Relaxed structures from a DFT study of these cases:
- Ni in place of one Mo atom in the top plane of the Mo(111) surface
- Ni in place of one Mo atom 0.7 Å below the Mo(111) surface
- Ni in place of one Mo atom 2.5 Å below the Mo(111) surface
- Ni in place of one Mo atom 5.2 Å below the Mo(111) surface

They can include metastable forms, forms that only their symmetry keeps from distorting, and reference structures, such as a clean host or a free molecule. Many lattices were held, and may come from another functional. Learned potentials proposed many of the starting structures, and made any amorphous part.

A slab (35 Mo and 1 Ni atoms), relaxed in rev-vdW-DF2 with the first 9 atoms held:
36
Lattice="7.7127 0 0 -3.8564 6.6794 0 0 0 23.5" pbc="T T F"
Mo 2.571 0 5.5
Mo -1.286 2.227 5.5
Mo 2.571 4.453 5.5
Mo 5.142 0 6.409
Mo 1.286 2.227 6.409
Mo -2.571 4.453 6.409
Mo 0 0 7.318
Mo 3.856 2.227 7.318
Mo 0 4.453 7.318
Mo -1.284 2.226 8.081
Mo 2.571 4.454 8.081
Mo -1.286 6.679 8.081
Mo 5.141 0.001 9.052
Mo 1.286 2.227 9.052
Mo -2.571 4.452 9.052
Mo 0 0 9.961
Mo 3.856 2.226 9.96
Mo 0 4.453 9.961
Mo -1.278 2.226 10.887
Mo 2.567 4.459 10.887
Mo -1.289 6.673 10.887
Mo 1.278 2.227 11.821
Mo -2.567 4.46 11.821
Mo 1.289 6.673 11.821
Mo 0 0 12.713
Mo 3.856 2.227 12.679
Mo 0 4.453 12.714
Mo 2.589 0.032 13.669
Mo 6.39 2.227 13.669
Mo 2.589 4.421 13.669
Mo 1.255 2.226 14.438
Mo -2.555 4.479 14.438
Mo 1.301 6.653 14.438
Ni 3.856 2.227 15.011
Mo 0 0 15.159
Mo 0 4.453 15.159

A slab (35 Mo and 1 Ni atoms), relaxed in rev-vdW-DF2 with the first 9 atoms held:
36
Lattice="7.7127 0 0 -3.8564 6.6794 0 0 0 23.5" pbc="T T F"
Mo 2.571 0 5.5
Mo -1.286 2.227 5.5
Mo 2.571 4.453 5.5
Mo 5.142 0 6.409
Mo 1.286 2.227 6.409
Mo -2.571 4.453 6.409
Mo 0 0 7.318
Mo 3.856 2.227 7.318
Mo 0 4.453 7.318
Mo 2.575 0 8.074
Mo 6.425 2.223 8.074
Mo 2.569 4.457 8.074
Mo 5.142 0 9.049
Mo 1.286 2.227 9.057
Mo -2.571 4.453 9.057
Mo 0.023 0 9.954
Mo 3.845 2.246 9.954
Mo -0.011 4.433 9.954
Mo 2.57 0 10.896
Mo -1.285 2.227 10.896
Mo 2.572 4.452 10.895
Mo 5.142 0 11.689
Mo 1.286 2.227 11.835
Mo -2.57 4.453 11.835
Mo 7.664 0 12.694
Mo 3.882 2.184 12.694
Mo 0.025 4.496 12.694
Mo 2.535 0 13.764
Mo -1.266 2.258 13.764
Mo 2.59 4.422 13.764
Ni 5.142 0.001 14.117
Mo 1.286 2.226 14.476
Mo -2.57 4.453 14.476
Mo 7.667 0 15.114
Mo 3.88 2.188 15.114
Mo 0.024 4.493 15.114

A slab (35 Mo and 1 Ni atoms), relaxed in rev-vdW-DF2 with the first 9 atoms held:
36
Lattice="7.7127 0 0 -3.8564 6.6794 0 0 0 23.5" pbc="T T F"
Mo 2.571 0 5.5
Mo -1.286 2.227 5.5
Mo 2.571 4.453 5.5
Mo 5.142 0 6.409
Mo 1.286 2.227 6.409
Mo -2.571 4.453 6.409
Mo 0 0 7.318
Mo 3.856 2.227 7.318
Mo 0 4.453 7.318
Mo -1.284 2.229 8.078
Mo 2.568 4.453 8.078
Mo -1.284 6.677 8.078
Mo 5.147 0.009 9.061
Mo 1.291 2.217 9.061
Mo 5.131 4.453 9.061
Mo 0 4.453 9.948
Mo 0 0 9.954
Mo 3.856 2.226 9.954
Mo -1.267 2.258 10.908
Mo 2.534 4.453 10.908
Mo -1.267 6.648 10.908
Mo 5.142 0 11.794
Mo 1.286 2.226 11.793
Mo -2.572 4.453 11.792
Ni -0.003 4.451 12.575
Mo 0.001 0 12.685
Mo 3.856 2.227 12.685
Mo -1.269 2.254 13.688
Mo 2.538 4.454 13.689
Mo -1.268 6.653 13.688
Mo 1.271 2.252 14.385
Mo -2.539 4.453 14.384
Mo 1.272 6.657 14.387
Mo 3.856 2.229 15.11
Mo 0.004 4.456 15.137
Mo -3.853 6.678 15.11

A slab (35 Mo and 1 Ni atoms), relaxed in rev-vdW-DF2 with the first 9 atoms held:
36
Lattice="7.7127 0 0 -3.8564 6.6794 0 0 0 23.5" pbc="T T F"
Mo 2.571 0 5.5
Mo -1.286 2.227 5.5
Mo 2.571 4.453 5.5
Mo 5.142 0 6.409
Mo 1.286 2.227 6.409
Mo -2.571 4.453 6.409
Mo 0 0 7.318
Mo 3.856 2.227 7.318
Mo 0 4.453 7.318
Mo 2.585 0.025 8.092
Mo 6.399 2.226 8.092
Mo 2.585 4.428 8.092
Mo 1.283 2.226 9.034
Mo -2.569 4.455 9.034
Mo 1.287 6.677 9.034
Mo 0 0 9.94
Ni 3.856 2.228 9.894
Mo 0 4.453 9.94
Mo 2.571 0 10.852
Mo -1.286 2.226 10.852
Mo 2.571 4.453 10.852
Mo 5.127 0.025 11.748
Mo 1.315 2.227 11.748
Mo 5.127 4.428 11.748
Mo 0 0 12.666
Mo 3.856 2.226 12.651
Mo 0 4.453 12.666
Mo -1.277 2.227 13.626
Mo 2.567 4.461 13.626
Mo -1.29 6.672 13.626
Mo 1.28 2.227 14.379
Mo -2.568 4.458 14.379
Mo 1.288 6.675 14.379
Mo 0 0 15.118
Mo 3.856 2.226 15.089
Mo 0 4.453 15.118
